1. elemental Ru in bulk form (P63/mmc), etch reaction Ru(s) + 2 HCl(g) + 2 CO(g) → RuCl2(CO)2(g) + H2(g): rev-vdW-DF2//r²SCAN+rVV10 (remark: only r2SCAN+rVV10 has a lab check's verdict) overall reaction energy per atom removed -0.69 eV